Computed values

crystal & symmetry & system & theory & remark & result \\
\hline
AlNi (001) & Pmmn, orthorhombic & 5.1 Å thick film & PW91 & - & DOS within ~0.2 eV of E$_F$ 0.563 states/eV per atom \\
AlSrGe & P-6m2, hexagonal & - & LDA & - & DOS within ~0.2 eV of E$_F$ 0.431 states/eV per atom; Fermi velocity averaged over the Fermi surface 5.921 10⁵ m/s \\
MoTaN$_2$ (10-10) & P-3m1, trigonal & 10.0 Å thick film & PBE & - & DOS within ~0.2 eV of E$_F$ 0.421 states/eV per atom \\
WC-type MoP (11-20) & - & 9.7 Å thick film & PBE & - & DOS within ~0.2 eV of E$_F$ 0.909 states/eV per atom \\
PtBi2 & P31m & - & PBE & - & DOS within ~0.2 eV of E$_F$ 0.404 states/eV per atom \\
NiFeTe$_2$ (11-20) & P-3m1, trigonal & 3.9 Å thick film & PBEsol & doubtful & DOS within ~0.2 eV of E$_F$ 0.800 states/eV per atom \\
AlGaSr (11-20) & P-6m2, hexagonal & 8.7 Å thick film & PBEsol & - & DOS within ~0.2 eV of E$_F$ 0.759 states/eV per atom \\
Pt$_8$Ti & I4/mmm, tetragonal & - & PBE & - & DOS within ~0.2 eV of E$_F$ 0.955 states/eV per atom \\
PbSi$_2$Ge$_3$ (100) & I-4m2, tetragonal & 4.1 Å thick film & PBE & - & DOS within ~0.2 eV of E$_F$ 0.585 states/eV per atom \\
SnGeSi & Imm2, orthorhombic & - & PBEsol & - & DOS within ~0.2 eV of E$_F$ 0.092 states/eV per atom \\
CoPdO$_2$ delafossite (11-20) & - & 4.3 Å thick film & PBEsol & - & DOS within ~0.2 eV of E$_F$ 0.934 states/eV per atom \\
CoNiCuSn & P21/m & (010) surface, 8.6 Å film & PBE & - & DOS within ~0.2 eV of E$_F$ 0.982 states/eV per atom; spin polarization near E$_F$ -51.60 %; largest on-site spin moment 1.536 μB \\
TiSSe & P3m1 & sheet, 3 layers & LDA & - & DOS within ~0.2 eV of E$_F$ 0.246 states/eV per atom \\
YSc & P-6m2 & (11-20) surface, 10.3 Å film & PBEsol & - & DOS within ~0.2 eV of E$_F$ 2.009 states/eV per atom \\
HfZrC$_2$ (10-10) & R-3m, rhombohedral & 5.7 Å thick film & LDA & - & DOS within ~0.2 eV of E$_F$ 0.702 states/eV per atom \\
CoRuV$_2$Ge$_2$ (100) & Pmn2$_1$, orthorhombic & 7.6 Å thick film & PBEsol & - & DOS within ~0.2 eV of E$_F$ 0.905 states/eV per atom \\
1T-PdTe$_2$ (11-20) & - & 10.1 Å thick film & PBEsol & - & DOS within ~0.2 eV of E$_F$ 0.491 states/eV per atom \\
hexagonal close-packed Ge (0001) & - & 7.5 Å thick film & r²SCAN & doubtful & DOS within ~0.2 eV of E$_F$ 0.614 states/eV per atom \\
GaInP$_2$ (11-20) & R-3m, rhombohedral & 3.8 Å thick film & LDA & - & DOS within ~0.2 eV of E$_F$ 0.228 states/eV per atom \\
W & - & (001) thin film, ca. 14 Å thick, outermost tungsten exchanged for gold & LDA & - & DOS within ~0.2 eV of E$_F$ 0.695 states/eV per atom \\
BaCu2As2 & I4/mmm & - & rev-vdW-DF2 & - & DOS within ~0.2 eV of E$_F$ 0.449 states/eV per atom \\
TiHfGe$_2$Si$_2$ (110) & F222, orthorhombic & 4.4 Å thick film & r²SCAN & - & DOS within ~0.2 eV of E$_F$ 0.531 states/eV per atom \\
MnP-type IrSi & Pnma & (001) surface, 9.4 Å film & PBEsol & - & DOS within ~0.2 eV of E$_F$ 0.534 states/eV per atom \\
CoAl3 & P4/mmm & (110) surface, 3.9 Å film & LDA & doubtful & DOS within ~0.2 eV of E$_F$ 0.998 states/eV per atom \\
WTaTe$_4$ & Cm, monoclinic & two-dimensional crystal, 2L & PBE+D3(BJ) & - & DOS within ~0.2 eV of E$_F$ 0.537 states/eV per atom \\
GaMgN (100) & P4/nmm, tetragonal & 6.3 Å thick film & PBE & - & DOS within ~0.2 eV of E$_F$ 0.175 states/eV per atom \\
NbSSe & P-3m1, trigonal & two-dimensional crystal, 2L & PBE+D3(BJ) & - & DOS within ~0.2 eV of E$_F$ 0.867 states/eV per atom \\
ReMoS$_4$ & Pm, monoclinic & two-dimensional crystal, 3L & r2SCAN+D3(BJ)-ATM & - & DOS within ~0.2 eV of E$_F$ 0.505 states/eV per atom \\
LaAuAl3 & I4mm & (100) surface, 8.8 Å film & PBE & - & DOS within ~0.2 eV of E$_F$ 0.641 states/eV per atom \\
NiPdSi$_2$ (110) & Pmm2, orthorhombic & 6.8 Å thick film & LDA & - & DOS within ~0.2 eV of E$_F$ 0.329 states/eV per atom \\
Pt2Mo-type VNi2 & Immm & (001) surface, 7.5 Å film & r²SCAN & - & DOS within ~0.2 eV of E$_F$ 1.359 states/eV per atom \\
Pd$_2$CaGe$_2$ (100) & I4/mmm, tetragonal & 8.7 Å thick film & r²SCAN & - & DOS within ~0.2 eV of E$_F$ 0.545 states/eV per atom \\